DFT results

Ca2LaNbO6 (space group P21/c), -1% uniaxial strain along [001] by GGA-PBEsol -> cell volume per atom 13.7 Å^3/atom